Calculated properties

Calculations on As on N's site next to Ca on Ga's site in wurtzite GaN in P63mc (charge 0, spin 1/2, about C3v symmetry, nucleus: Ga with 4 N at 1.94 to 1.95 Å, 4.52 Å from the atom with the most spin, mean of 6 alike) with PBEsol on HSE06 geometries yield a ⁶⁹Ga nuclear quadrupole coupling eQV_zz/h of 3.19 MHz and an atomic spin population (Voronoi partitioning) of 0.002 electrons.
With r2SCAN on HSE06 geometries, we obtain for a defect pair of a gallium-for-aluminum substitution and an oxygen monovacancy in θ-Al₂O₃ in C2/m (charge -1, spin 1/2, on the Al site with 4 O at a mean 1.77 Å and the O site with 3 Al at a mean 1.79 Å, about C1 symmetry, nucleus: Ga with 3 O at 1.91 to 1.99 Å and 1 Al at 2.42 Å, part of the defect, 3.11 Å from the atom with the most spin) a ⁶⁹Ga nuclear quadrupole coupling eQV_zz/h of -47.6 MHz and an atomic spin population (Voronoi partitioning) of 0.158 electrons.
Calculations on Be on Ga's site next to In on Ga's site in β-Ga2O3 in C2/m (charge +1, spin 1, on the Ga site with 4 O at a mean 1.84 Å and the Ga site with 6 O at a mean 2.00 Å, about C1 symmetry, nucleus: Ga with 6 O at 1.91 to 2.11 Å, 4.19 Å from the atom with the most spin) with HSE06 (remark: the sign means little, as η is near 1) yield a ⁶⁹Ga nuclear quadrupole coupling eQV_zz/h of 15.8 MHz and an EFG asymmetry parameter η of 0.90.
Calculations on a defect pair of a gallium-for-hafnium substitution and a nitrogen-for-oxygen substitution in HfZrO₄ in Pc (polar orthorhombic phase, Hf and Zr in alternate (001) planes, charge -1, spin 1/2, on the O site with 2 Hf and 1 Zr at a mean 2.11 Å, about C1 symmetry, nucleus: Ga with 1 N at 1.95 Å and 5 O at 2.00 to 2.15 Å, part of the defect, 1.95 Å from the atom with the most spin) with HSE06 (remark: this charge is never the stable one) yield a ⁶⁹Ga nuclear quadrupole coupling eQV_zz/h of -27.2 MHz, an EFG asymmetry parameter η of 0.46, an atomic spin population (Voronoi partitioning) of -0.006 electrons, a s-projected spin magnetization within the atom's PAW sphere of -0.009 electrons, a p-orbital spin population in the atom's PAW sphere of -0.007 electrons and a d-orbital spin population in the atom's PAW sphere of 0.005 electrons.